Simulation summary

Calculations on Ta2NbC3 (C2/m) with GGA-PBE yield an electronic density of states near the Fermi level (within about 0.4 eV) of 0.328 states/eV per atom.
Calculations on H_i^× in Ru (ruthenium) (periodic cell with 36 atoms) with GGA-PBEsol yield an electronic density of states near the Fermi level (within about 0.4 eV) of 0.747 states/eV per atom.
Calculations on TiOsP (P31m) with r²SCAN yield an electronic density of states near the Fermi level (within about 0.4 eV) of 0.554 states/eV per atom.
Calculations on a neutral O interstitial in HfZrC2 (R-3m) (28-atom cell) with GGA-PBEsol yield an electronic density of states near the Fermi level (within about 0.4 eV) of 0.169 states/eV per atom.
With optB88-vdW, we obtain for Mo_Te^× (site 4 of 4) in Mo3ReTe8 (Pmm2) (periodic cell with 24 atoms) an electronic density of states near the Fermi level (within about 0.4 eV) of 0.452 states/eV per atom.
Calculations on As_Sn in Cu2SnBi (P-6m2) (1 in every 8 substituted) with GGA-PBE yield an electronic density of states near the Fermi level (within about 0.4 eV) of 0.394 states/eV per atom.
With r²SCAN, we obtain for a neutral N interstitial in TaWCo6 (P-6m2) (24-atom cell) an electronic density of states near the Fermi level (within about 0.4 eV) of 0.615 states/eV per atom, a degree of spin polarisation around E_F of -10.29 %, a net spin magnetisation per cell of 9.233 μB and a largest single-site spin moment (m_max) of 0.815 μB.
With GGA-PBE, we obtain for P substituting for N in delta′-NbN (P63/mmc) (25% P) an electronic density of states near the Fermi level (within about 0.4 eV) of 0.398 states/eV per atom.